DFT results

(110) HfSnS4 surface [Imma, orthorhombic], thickness t = 10.2 Å
functional: DFT-r2SCAN
electron affinity: 5.1 eV

CdSnAs2 [R-3m], (11-20) surface, 4.0 Å film
functional: DFT (LDA)
electron affinity: 4.2 eV
lab value: CdSnAs2 (I-42d): electron affinity 4.9 eV

(311) SrB6 surface [Pm-3m, cubic], thickness t = 3.8 Å
functional: DFT-HSE06
electron affinity: 3.5 eV

In2GaN3 [P3m1], (11-20) surface, 5.1 Å film
functional: PBE+D3(BJ)
electron affinity: 4.5 eV

(010) Ga4PAs2Sb surface [Cm, monoclinic], thickness t = 4.1 Å
functional: DFT-r2SCAN
electron affinity: 3.7 eV

baddeleyite (ZrO2), (010) slab, thickness t = 13.1 Å
functional: HSE06@PBE
electron affinity: 1.3 eV
lab value: ZrO2 (phase not stated): electron affinity 2.5 eV

cubic TiS2 [Fd-3m], (001) surface, 4.8 Å film
functional: DFT-PBE
electron affinity: 5.3 eV

(11-20) ferroelectric LiNbO3 surface [R3c, rhombohedral], thickness t = 10.3 Å
functional: DFT-PBEsol
electron affinity: 3.9 eV
lab value: LiNbO3 (R3c): electron affinity 1.5 eV

(010) BaNCSCl surface [P21/m, monoclinic], thickness t = 6.9 Å
functional: PBE0@PBE
electron affinity: 0.8 eV

3R-MoS2, sheet, 3-layer stack
functional: r2SCAN+rVV10
remark: doubtful
electron affinity: 4.3 eV
lab value: MoS2 (P63/mmc): electron affinity 4 eV

(11-20) Hg2SSe surface [P3m1, trigonal], thickness t = 6.4 Å
functional: DFT (LDA)
electron affinity: 4.7 eV

WMoO6 [Pm, monoclinic], sheet, 2-layer stack
functional: PBE0@PBE
remark: doubtful
electron affinity: 6.2 eV

(10-10) wurtzite InAs surface, thickness t = 18.7 Å
functional: DFT-PBE
electron affinity: 4.5 eV
lab value: InAs (F-43m): electron affinity 4.9 eV (300 K)

4H-SnS2 [P63mc, hexagonal], sheet, 4-layer stack
functional: PBE+D3(BJ)
remark: doubtful
electron affinity: 5.3 eV
lab value: SnS2 (P-3m1): electron affinity 4.2 eV

SnPt3S2Se6, sheet
functional: DFT-r2SCAN
remark: doubtful
electron affinity: 4.8 eV

3R-WS2 [R3m], sheet, 1 layer
functional: rSCAN
electron affinity: 3.9 eV

SiO2 [I41/amd], (100) surface, 3.5 Å film
functional: HSE06@PBE
electron affinity: 2.5 eV
lab value: SiO2 (amorphous): electron affinity 0.9 eV (300 K, approximate)

BaPbSn2F8 [C2/m, monoclinic], sheet, 1-layer-thick film
functional: HSE06@PBE
electron affinity: 1.4 eV

AlAs, (110) film, thickness ≈ 14 Å, Sb substituted for the outermost As
functional: PBE+D3(BJ)
electron affinity: 4.4 eV

(11-20) AuCrO2 surface [R-3m, rhombohedral], thickness t = 7.6 Å
functional: vdW-DF-C09
electron affinity: 4.4 eV

(11-20) Na2LiSbO4 surface [P-6m2, hexagonal], thickness t = 3.6 Å
functional: DFT-PBEsol
electron affinity: 4.1 eV

(110) Rb4HCl3 surface [P4/mmm, tetragonal], thickness t = 6.5 Å
functional: DFT-PBEsol
electron affinity: 0.9 eV

Cd2ZnCl6 [C2/m], sheet, 2 layers
functional: revPBE+D3(BJ)
electron affinity: 3.8 eV

Al2PAs [P3m1], (11-20) surface, 11.9 Å film
functional: DFT-PBEsol
electron affinity: 4.0 eV

(010) orthorhombic BaH2 surface, thickness t = 4.1 Å
functional: DFT-r2SCAN
electron affinity: 1.2 eV

(010) TiO2 surface [Pnma, orthorhombic], thickness t = 3.8 Å
functional: DFT-HSE06
electron affinity: 3.7 eV
lab value: TiO2 (phase not stated): electron affinity 4.2 eV (approximate, solar cell photoanode)

(11-20) Pb5S3Se2 surface [R-3m, rhombohedral], thickness t = 8.5 Å
functional: DFT-r2SCAN
electron affinity: 3.3 eV

Mo2S3Se [C2/m, monoclinic], sheet, 2-layer stack
functional: DFT-r2SCAN
electron affinity: 4.5 eV

(11-20) Ca2SbBr surface [P-6m2, hexagonal], thickness t = 7.9 Å
functional: DFT-PBEsol
electron affinity: 2.7 eV

CdHgSSe [P3m1], (11-20) surface, 8.4 Å film
functional: DFT-PBE
electron affinity: 4.3 eV

(100) costibite CoSbS surface [Pmn21, orthorhombic], thickness t = 3.6 Å
functional: DFT-PBEsol
electron affinity: 4.6 eV

(10-10) GaF3 surface [R-3c, rhombohedral], thickness t = 4.3 Å
functional: DFT-PBE
electron affinity: 5.6 eV